First-principles data

When rock-salt CaO (space group Fm-3m) is calculated with DFT (PBE), the shear modulus (Hill average) is 74.35 GPa, the Young's modulus (Hill average) is 180.7 GPa, the elastic constant C11 is 202.4 GPa, the elastic constant C12 is 57.58 GPa and the elastic constant C44 is 75.67 GPa. When it is measured, the shear modulus is 81.12 GPa (rock salt, 298 K, Hill average of single-crystal constants, pulse ultrasonics), the Young's modulus is 181 GPa (polycrystal, 273 K), the C11 is 221.89 GPa (rock salt, 298 K, sound velocities), the C12 is 60 GPa (lime, single crystal, 298 K) and the C44 is 80.32 GPa (rock salt, 298 K, sound velocities).
When Cd2SSe (space group P3m1) is calculated with DFT (PBEsol), the lattice constant a is 4.215 Å, the lattice constant c is 6.884 Å, the density is 5.265 g/cm³ and the mean distance to the nearest neighbour is 2.555 Å.
We ran DFT (PBEsol) on Cu2RhPt (space group P4mm) and found that its formation energy is -0.01 eV/atom.
When ZrInN2 (space group P4/mmm) is calculated with PET-OMAD-S (machine-learned potential), the bulk modulus is 193 GPa.